Computed values

The recoil ejection of N from the surface of GaN(0001) at an Cl coverage of 3/4 relative to the outermost Ga atoms (kick along the outward normal to the N atom, which has 4 N-Ga bonds to the surface and lies 2.76 Å below the highest atom, 1.05 nm² cell at 0 K, one trajectory after a recoil of 12.44 eV) was studied in r²SCAN molecular dynamics, where its magnetic moment within the N's atomic spheres (at 4.2 fs) equals 0.00 μB, its magnetic moment within the N's atomic spheres (at 8.77 fs) equals 0.00 μB, its magnetic moment within the N's atomic spheres (at 13.06 fs) equals 0.00 μB, its magnetic moment within the N's atomic spheres (at 19.04 fs) equals 0.00 μB, its magnetic moment within the N's atomic spheres (at 26.53 fs) equals 0.00 μB and its magnetic moment within the N's atomic spheres (at 36.09 fs) equals 0.81 μB.